formula & symmetry & system & measured & functional & remark & result \\
\hline
intermetallic FePd2Zn & I4/mmm, No. 139 & UUDD spin arrangement & - & PBEsol & doubtful & energy relative to the parallel start 71.13 meV per Fe atom \\
tin lead silicide Sn2Pb3Si3 & Amm2, No. 38 & - & - & HSE06 & - & density of states within about 0.2 eV of the Fermi level 0.092 states/eV per atom \\
NaBa2Sr2B3N6 & Fmmm, No. 69 & constrained to the NaSr2Pb2B3N6 lattice & - & HSE12 & - & computed smallest direct gap 4.029 eV; hole mass (harmonic mean over directions) 0.684 m_e \\
Ag2CdSnSSe3 & Aem2, No. 39 & - & - & WC & doubtful: it includes the strain energy of another functional's geometry & energy of formation -0.2 eV/atom \\
InAs (indium arsenide) & Cmcm, No. 63 & - & - & PBEsol & - & density of states within about 0.4 eV of the Fermi level 0.361 states/eV per atom \\
hexagonal diamond Si & P63/mmc & -2.4% biaxial strain in the (11-20) plane & - & r2SCAN & - & energy relative to the unstrained cell 16.99 meV/atom; mean in-plane stress, positive in tension -5.748 GPa \\
TaCo5 & Cmmm & no spin & - & PBEsol & - & density of states within about 0.4 eV of the Fermi level 1.614 states/eV per atom; energy relative to the ferromagnetic start 41.10 meV per Co atom \\
BaYFe2O5 & P4/mmm & - & - & PBEsol+DMFT & not the ground state & largest lasting moment of a d shell in the paramagnet 4.124 μB; largest instantaneous moment of a d shell 4.181 μB \\
intermetallic Sc5PdGa4 & P4/mmm, No. 123 & - & - & r2SCAN & - & volume 19 Å³/atom \\
hafnium titanium nickel silicide HfTiNi2Si2 & Amm2, No. 38 & (001) biaxial strain, ε = +1.5% & - & PBEsol & - & volume 14 Å³/atom \\
lithium platinum chloride Li2PtCl6 & Fm-3m, No. 225 & - & - & HSE06 & - & computed smallest direct gap 3.124 eV \\
intermetallic WIr2Co & Cmcm, No. 63 & - & - & MACE-MPA-0 (machine-learned potential) & - & shear modulus (Hill average) 189.5 GPa; Young's modulus (Hill average) 484.8 GPa; Poisson's ratio (Hill average) 0.279; longitudinal speed of sound in a polycrystal 5.715 km/s; transverse speed of sound in a polycrystal 3.164 km/s; elastic Debye temperature 438.0 K \\
ordered Mg0.25Cd0.75O & Cmmm, No. 65 & Imma atomic arrangement & - & HSE06 & - & density 7.251 g/cm³; mean distance to the nearest neighbour 2.249 Å; lattice constant a 6.517 Å; lattice constant b 9.214 Å; lattice constant c 3.246 Å \\
yttrium iron carbide Y2FeC2 & C2/m, No. 12 & (001) biaxial strain, ε = -1.5% & - & PBEsol & - & longest distance from C to its first shell of neighbours 1.883 Å; strain normal to the (001) plane 0.967 % \\
Cd3HgS2Te2 & R3m & - & - & r2SCAN+rVV10 & doubtful: the gap is so narrow that the bands may be crossed or inverted & computed smallest direct gap 0.056 eV \\
Ni4AuAl3 & P4/mmm & - & - & r2SCAN & - & computed band gap 0.0 eV \\
beryllium lead sulfide BePb3S4 & I-42m, No. 121 & constrained to the BeHg3S4 lattice & - & B3LYP & - & computed smallest direct gap 0.232 eV \\
Ag4NiIn3 & P2/m & - & - & r2SCAN & - & volume 18 Å³/atom \\
copper zinc titanium sulfide Cu2ZnTiS4 & I-4, No. 82 & - & - & PET-MAD-S 1.6 (machine-learned potential) & - & shear modulus (Hill average) 21.94 GPa; Young's modulus (Hill average) 60.43 GPa; elastic constant C11 99.58 GPa; elastic constant C12 71.87 GPa; elastic constant C13 73.64 GPa; elastic constant C33 100.7 GPa \\
Cd3Zn5Se4Te4 & R3m & - & - & PBEsol & - & volume 27 Å³/atom \\
Hf2TaS2Se4 & P3m1, No. 156 & - & - & RPA@r2SCAN & doubtful: it includes the strain energy of another functional's geometry & energy of formation -1.4 eV/atom \\
bcc argon & Im-3m, No. 229 & - & Ar (solid, Fm-3m): electron mass 0.5 m_e (from Wannier series of Xe impurity, impurity exciton spectra) & rVV10 & - & mean electron mass 0.54 m_e \\
Ca2TeF2 & P-3m1, No. 164 & - & - & HSE06 & - & lattice constant a 4.176 Å; lattice constant c 6.979 Å; density 3.873 g/cm³; mean distance to the nearest neighbour 2.441 Å; shortest distance from F to its first shell of neighbours 2.273 Å; longest distance from F to its first shell of neighbours 2.533 Å \\
hafnium copper silicide HfCuSi2 & P4/nmm, No. 129 & - & - & MS0 & - & volume 15 Å³/atom \\